DFT results

| crystal | space group | system | method | remark | result |
|---|---|---|---|---|---|
| LuY3O6 | R3 | +3.6% biaxial strain in the (0001) plane | PBE | doubtful | energy difference ΔE with respect to the unstrained lattice 33.20 meV/atom |
| diindium trisulfide (In2S3) | R-3c | +2% biaxial strain in the (10-10) plane | PBE | - | energy difference ΔE with respect to the unstrained lattice 5.367 meV/atom; half-trace of the in-plane stress tensor (compression negative) 1.953 GPa |
| plumbous oxide (PbO) | - | isolated sheet, -0.5% biaxial strain in its plane | AM05 | - | energy difference ΔE with respect to the unstrained lattice 0.326 meV/atom; mean in-plane stress (σ_xx + σ_yy)/2 (negative in compression) -0.257 N/m |
| SnSiO4 | Cmmm | -3% biaxial strain in the (001) plane | SCAN | - | energy difference ΔE with respect to the unstrained lattice 28.34 meV/atom; half-trace of the in-plane stress tensor (compression negative) -15.63 GPa |
| NiCoFe | Imm2 | +2% biaxial strain in the (001) plane | MACE-MPA-0 (machine-learned potential) | - | energy difference ΔE with respect to the unstrained lattice 8.745 meV/atom; half-trace of the in-plane stress tensor (compression negative) 6.055 GPa |
| W2MoS3Se3 | - | sheet, +3.6% uniaxial strain in its plane, at right angles to a shortest lattice vector | PET-MAD-S 1.6 (machine-learned potential) | - | energy difference ΔE with respect to the unstrained lattice 14.74 meV/atom; in-plane uniaxial stress (+ tensile, − compressive) 4.130 N/m |
| body-centered cubic wolfram | - | -1.5% biaxial strain in the (110) plane, other dimensions held | EAM (force field) | - | energy difference ΔE with respect to the unstrained lattice 17.16 meV/atom; half-trace of the in-plane stress tensor (compression negative) -13.51 GPa |
| ZnCdS2 | P-4m2 | +1% biaxial strain in the (110) plane, other dimensions held | PBE+D3 | - | energy difference ΔE with respect to the unstrained lattice 1.756 meV/atom; half-trace of the in-plane stress tensor (compression negative) 1.433 GPa |
| MoSi2C3 | P3m1 | +0.5% biaxial strain in the (0001) plane | PET-OMat-S (machine-learned potential) | - | energy difference ΔE with respect to the unstrained lattice 0.821 meV/atom; half-trace of the in-plane stress tensor (compression negative) 2.229 GPa |
| ZnHgSSe | P3m1 | -1.2% biaxial strain in the (10-10) plane | Stillinger-Weber (force field) | - | energy difference ΔE with respect to the unstrained lattice 2.404 meV/atom; half-trace of the in-plane stress tensor (compression negative) -1.337 GPa |
| TiCo2Ni | P4/mmm | +0.8% biaxial strain in the (100) plane | EAM (force field) | - | energy difference ΔE with respect to the unstrained lattice 0.619 meV/atom; half-trace of the in-plane stress tensor (compression negative) 0.957 GPa |
| PtCs2C2 | P-3m1 | +4.5% uniaxial strain along [0001], other dimensions held | PBEsol | - | energy difference ΔE with respect to the unstrained lattice 43.95 meV/atom; σ (uniaxial, tension positive) 10.22 GPa |
| HgCdSSe | R3m | +1.6% uniaxial strain along [0001] | PET-OMAD-S (machine-learned potential) | - | energy difference ΔE with respect to the unstrained lattice 1.289 meV/atom; σ (uniaxial, tension positive) 0.973 GPa |
| Pb3GeSn2 | Imm2 | +3% biaxial strain in the (010) plane | r2SCAN | doubtful | energy difference ΔE with respect to the unstrained lattice 13.62 meV/atom |
| Zn5MgO6 | R3 | -1% biaxial strain in the (0001) plane | MACE-MPA-0 (machine-learned potential) | - | energy difference ΔE with respect to the unstrained lattice 1.670 meV/atom; half-trace of the in-plane stress tensor (compression negative) -2.186 GPa |
| In3Ag12Au | Pmmm | +1.6% uniaxial strain along [010] | PET-OMAD-S (machine-learned potential) | - | energy difference ΔE with respect to the unstrained lattice 0.982 meV/atom; σ (uniaxial, tension positive) 1.133 GPa |
| SmSbTe | P4/nmm | +1.5% shear strain between [110] and [001] | PET-OMat-S (machine-learned potential) | - | energy difference ΔE with respect to the unstrained lattice 0.589 meV/atom; shear stress τ 0.434 GPa |
| In5P2As3 | R3m | +1.5% biaxial strain in the (11-20) plane, other dimensions held | PET-OMAD-S (machine-learned potential) | - | energy difference ΔE with respect to the unstrained lattice 4.938 meV/atom; half-trace of the in-plane stress tensor (compression negative) 1.899 GPa |
| β-cristobalite silicon(IV) oxide | I-42d | +1% biaxial strain in the (001) plane | PET-OMAD-S (machine-learned potential) | - | energy difference ΔE with respect to the unstrained lattice 0.374 meV/atom; half-trace of the in-plane stress tensor (compression negative) 0.385 GPa |
| zinc-blende SiGe | F-43m | +3.6% biaxial strain in the (110) plane | PBE | - | energy difference ΔE with respect to the unstrained lattice 29.28 meV/atom; half-trace of the in-plane stress tensor (compression negative) 5.573 GPa |
| indium sesquitelluride (In2Te3) | - | isolated sheet, -1% biaxial strain in its plane | SevenNet-l3i5 (machine-learned potential) | - | energy difference ΔE with respect to the unstrained lattice 1.063 meV/atom; mean in-plane stress (σ_xx + σ_yy)/2 (negative in compression) -0.539 N/m |
| famatinite-type Cu3AsSe4 | - | +0.75% biaxial strain in the (100) plane | PET-OMAD-S (machine-learned potential) | - | energy difference ΔE with respect to the unstrained lattice 0.472 meV/atom; half-trace of the in-plane stress tensor (compression negative) 0.491 GPa |
| TiNiGe | Pnma | +1.2% biaxial strain in the (010) plane | PET-OMAD-S (machine-learned potential) | - | energy difference ΔE with respect to the unstrained lattice 2.770 meV/atom; half-trace of the in-plane stress tensor (compression negative) 2.768 GPa |
| sodium biselenate (NaHSeO4) | P21/c | +2.4% uniaxial strain along [001], other dimensions held | SevenNet-0+D3(BJ) (machine-learned potential) | - | energy difference ΔE with respect to the unstrained lattice 0.938 meV/atom; σ (uniaxial, tension positive) 0.937 GPa |
| wurtzite mercury(II) telluride | P63mc | -0.75% biaxial strain in the (11-20) plane | Stillinger-Weber (force field) | - | energy difference ΔE with respect to the unstrained lattice 0.736 meV/atom; half-trace of the in-plane stress tensor (compression negative) -0.462 GPa |
| In3ScN4 | Pm-3m | -3% biaxial strain in the (001) plane | MACE-MPA-0+D3(BJ) (machine-learned potential) | - | energy difference ΔE with respect to the unstrained lattice 26.08 meV/atom; half-trace of the in-plane stress tensor (compression negative) -12.03 GPa |
| In3AsSb2 | I4/mmm | -4.5% biaxial strain in the (001) plane, other dimensions held | SevenNet-0 (machine-learned potential) | - | energy difference ΔE with respect to the unstrained lattice 53.09 meV/atom; half-trace of the in-plane stress tensor (compression negative) -7.721 GPa |
| Hg2Cd4SSe5 | P3m1 | -0.8% biaxial strain in the (11-20) plane | PBE | - | energy difference ΔE with respect to the unstrained lattice 0.791 meV/atom; half-trace of the in-plane stress tensor (compression negative) -0.494 GPa |
| Sb2SeTe2 | R3m | +1.6% biaxial strain in the (0001) plane | PET-OMat-S+D3(BJ) (machine-learned potential) | - | energy difference ΔE with respect to the unstrained lattice 2.819 meV/atom; half-trace of the in-plane stress tensor (compression negative) 0.846 GPa |
| As4P3Br3 | - | sheet, -2.4% uniaxial strain along a shortest lattice vector | PET-OMat-S (machine-learned potential) | - | energy difference ΔE with respect to the unstrained lattice 3.719 meV/atom; in-plane uniaxial stress (+ tensile, − compressive) -1.122 N/m |
| GeSiO4 | P-421m | +2% biaxial strain in the (001) plane, other dimensions held | CHGNet 0.3.0 (machine-learned potential) | - | energy difference ΔE with respect to the unstrained lattice 10.07 meV/atom; half-trace of the in-plane stress tensor (compression negative) 8.364 GPa |
| InS | - | sheet, +3.2% uniaxial strain in its plane, at right angles to a shortest lattice vector | r2SCAN | - | energy difference ΔE with respect to the unstrained lattice 6.048 meV/atom; in-plane uniaxial stress (+ tensile, − compressive) 1.844 N/m |